First-principles data

Positive charge carriers (holes) in bismuth scandium sulfide (Bi3ScS6) (R-3) was studied in HSE06 + SOC, where its highest power factor normalised by the relaxation time at 600 K equals 29 ×10¹⁰ W/(m K² s) and its highest power factor normalised by the relaxation time at 900 K equals 33 ×10¹⁰ W/(m K² s). Within HSE06 + SOC, positive charge carriers (holes) in barium bismuth oxide (Ba3Bi2O6) (P-1) (remark: The holes are so heavy that they may hop rather than move in bands, which the calculation assumes) is found to have a highest power factor normalised by the relaxation time at 600 K of 3.9 ×10¹⁰ W/(m K² s) and a highest power factor normalised by the relaxation time at 900 K of 4.4 ×10¹⁰ W/(m K² s). Within r²SCAN + SOC, positive charge carriers (holes) in CoPS (cobalt phosphosulfide) (Pbca) (remark: The undoped crystal's own electrons and holes change the coefficient by 10 μV/K or more up to 10¹⁸ per cm³ at 900 K, and the second set's often at heavier doping and lower temperature too. Those values hang on the gap, and on giving electrons and holes the same relaxation time. r2SCAN usually makes a gap too narrow. HSE06 gives these bands a gap of 1.88 eV) is found to have a highest power factor normalised by the relaxation time at 600 K of 32 ×10¹⁰ W/(m K² s) and a highest power factor normalised by the relaxation time at 900 K of 48 ×10¹⁰ W/(m K² s). Electrons in Ba3Ca2Si2N6 (C2/c) was studied in HSE06 + SOC, where its highest power factor normalised by the relaxation time at 900 K equals 14 ×10¹⁰ W/(m K² s). Within r²SCAN + SOC, electrons in Bi4GeTe6S (P-3m1) (remark: The undoped crystal's own electrons and holes change the coefficient by 10 μV/K or more up to 10¹⁹ per cm³ at 300 K, up to 10¹⁹ at 600 K and up to 10²⁰ at 900 K, and the second set's often at heavier doping and lower temperature too. Those values hang on the gap, and on giving electrons and holes the same relaxation time. r2SCAN can close a real gap. HSE06 gives these bands a gap of 0.06 eV) is found to have a peak thermoelectric power factor per relaxation time at 600 K for a thermopower magnitude of 100 μV/K or more of 4.8 ×10¹⁰ W/(m K² s) and a peak thermoelectric power factor per relaxation time at 900 K for a thermopower magnitude of 100 μV/K or more of 13 ×10¹⁰ W/(m K² s). Within r²SCAN + SOC, electron carriers in W2MoTe4Se2 (P3m1) (remark: The undoped crystal's own electrons and holes change the coefficient by 10 μV/K or more up to 10¹⁸ per cm³ at 300 K, up to 10¹⁹ at 600 K and up to 10²⁰ at 900 K, and the second set's often at heavier doping and lower temperature too. Those values hang on the gap, and on giving electrons and holes the same relaxation time. r2SCAN usually makes a gap too narrow. HSE06 gives these bands a gap of 0.38 eV) is found to have a highest power factor normalised by the relaxation time at 300 K of 5.0 ×10¹⁰ W/(m K² s), a highest power factor normalised by the relaxation time at 600 K of 9.2 ×10¹⁰ W/(m K² s) and a highest power factor normalised by the relaxation time at 900 K of 14 ×10¹⁰ W/(m K² s). Within r²SCAN + SOC, electrons in Ga4SnS7 (Pc) is found to have a highest power factor normalised by the relaxation time at 300 K of 6.3 ×10¹⁰ W/(m K² s). Within HSE06 + SOC, electrons in Ba3AsN (C2/m) is found to have a highest power factor normalised by the relaxation time at 300 K of 8.0 ×10¹⁰ W/(m K² s), a highest power factor normalised by the relaxation time at 600 K of 24 ×10¹⁰ W/(m K² s) and a highest power factor normalised by the relaxation time at 900 K of 45 ×10¹⁰ W/(m K² s). Within r²SCAN + SOC, positive charge carriers (holes) in bismuth indium sulfide (Bi3InS6) (R3m) (remark: The undoped crystal's own electrons and holes change the coefficient by 10 μV/K or more up to 10¹⁸ per cm³ at 600 K and up to 10¹⁹ at 900 K, and the second set's often at heavier doping and lower temperature too. Those values, of which some even have their sign reversed, hang on the gap, and on giving electrons and holes the same relaxation time. r2SCAN usually makes a gap too narrow. HSE06 gives these bands a gap of 0.81 eV) is found to have a peak thermoelectric power factor per relaxation time at 300 K for a thermopower magnitude of 100 μV/K or more of 3.6 ×10¹⁰ W/(m K² s). Electron carriers in MgTe (magnesium telluride) (R3m) was studied in HSE06 + SOC, where its highest power factor normalised by the relaxation time at 300 K equals 10 ×10¹⁰ W/(m K² s). Within r²SCAN + SOC, positive charge carriers (holes) in C4H14CdCl4N2 (P21/c) is found to have a highest power factor normalised by the relaxation time at 900 K of 14 ×10¹⁰ W/(m K² s). Holes in orthorhombic Bi2Se3 (Pnma) was studied in HSE06 + SOC, where its highest power factor normalised by the relaxation time at 300 K equals 11 ×10¹⁰ W/(m K² s), its highest power factor normalised by the relaxation time at 600 K equals 24 ×10¹⁰ W/(m K² s) and its highest power factor normalised by the relaxation time at 900 K equals 32 ×10¹⁰ W/(m K² s). Positive charge carriers (holes) in calcium magnesium iron hydride (Ca4Mg4Fe3H22) (P-43m) was studied in HSE06 + SOC (remark: The holes are so heavy that they may hop rather than move in bands, which the calculation assumes), where its highest power factor normalised by the relaxation time at 300 K equals 6.8 ×10¹⁰ W/(m K² s), its highest power factor normalised by the relaxation time at 600 K equals 7.5 ×10¹⁰ W/(m K² s) and its highest power factor normalised by the relaxation time at 900 K equals 8.7 ×10¹⁰ W/(m K² s). Within HSE06 + SOC, electron carriers in LuYO2(O2) (Cm) is found to have a highest power factor normalised by the relaxation time at 300 K of 29 ×10¹⁰ W/(m K² s), a highest power factor normalised by the relaxation time at 600 K of 54 ×10¹⁰ W/(m K² s) and a highest power factor normalised by the relaxation time at 900 K of 66 ×10¹⁰ W/(m K² s). Positive charge carriers (holes) in calcium zinc germanide (CaZnGe) (P-6m2) was studied in HSE06 + SOC, where its highest power factor normalised by the relaxation time at 900 K equals 7.8 ×10¹⁰ W/(m K² s). Within HSE06 + SOC, electron carriers in barium silver vanadium sulfide (BaAgVS4) (P21/m) is found to have a highest power factor normalised by the relaxation time at 300 K of 8.7 ×10¹⁰ W/(m K² s), a highest power factor normalised by the relaxation time at 600 K of 19 ×10¹⁰ W/(m K² s) and a highest power factor normalised by the relaxation time at 900 K of 25 ×10¹⁰ W/(m K² s). Within HSE06 + SOC, electron carriers in warwickite MgScO(BO3) is found to have a highest power factor normalised by the relaxation time at 300 K of 9.4 ×10¹⁰ W/(m K² s), a highest power factor normalised by the relaxation time at 600 K of 15 ×10¹⁰ W/(m K² s) and a highest power factor normalised by the relaxation time at 900 K of 16 ×10¹⁰ W/(m K² s). Within HSE06 + SOC, positive charge carriers (holes) in SnN2S2 (C2/m) is found to have a highest power factor normalised by the relaxation time at 300 K of 46 ×10¹⁰ W/(m K² s) and a highest power factor normalised by the relaxation time at 600 K of 67 ×10¹⁰ W/(m K² s). Electron carriers in Bi2Ge2Te5 (R3m) was studied in HSE06 + SOC, where its highest power factor normalised by the relaxation time at 300 K equals 10 ×10¹⁰ W/(m K² s), its highest power factor normalised by the relaxation time at 600 K equals 25 ×10¹⁰ W/(m K² s) and its highest power factor normalised by the relaxation time at 900 K equals 32 ×10¹⁰ W/(m K² s). Positive charge carriers (holes) in ordered ZnTe0.8Se0.2 (P3m1) was studied in HSE06 + SOC, where its highest power factor normalised by the relaxation time at 300 K equals 2.4 ×10¹⁰ W/(m K² s), its highest power factor normalised by the relaxation time at 600 K equals 8.1 ×10¹⁰ W/(m K² s) and its highest power factor normalised by the relaxation time at 900 K equals 17 ×10¹⁰ W/(m K² s). Electrons in Sr3(BO3)As (P63/mmc) was studied in HSE06 + SOC, where its highest power factor normalised by the relaxation time at 300 K equals 8.1 ×10¹⁰ W/(m K² s), its highest power factor normalised by the relaxation time at 600 K equals 24 ×10¹⁰ W/(m K² s) and its highest power factor normalised by the relaxation time at 900 K equals 38 ×10¹⁰ W/(m K² s). Positive charge carriers (holes) in Cd2SnSiAs4 (I-42m) was studied in HSE06 + SOC, where its highest power factor normalised by the relaxation time at 300 K equals 14 ×10¹⁰ W/(m K² s), its highest power factor normalised by the relaxation time at 600 K equals 42 ×10¹⁰ W/(m K² s) and its highest power factor normalised by the relaxation time at 900 K equals 71 ×10¹⁰ W/(m K² s). Holes in Bi2SiO5 (C2/c) was studied in HSE06 + SOC, where its highest power factor normalised by the relaxation time at 300 K equals 16 ×10¹⁰ W/(m K² s), its highest power factor normalised by the relaxation time at 600 K equals 19 ×10¹⁰ W/(m K² s) and its highest power factor normalised by the relaxation time at 900 K equals 19 ×10¹⁰ W/(m K² s). Within r²SCAN + SOC, electron carriers in sodium uranium tungsten oxide (Na2UW2O10) (P-1) (remark: The electrons are so heavy that they may hop rather than move in bands, which the calculation assumes) is found to have a highest power factor normalised by the relaxation time at 900 K of 1.9 ×10¹⁰ W/(m K² s).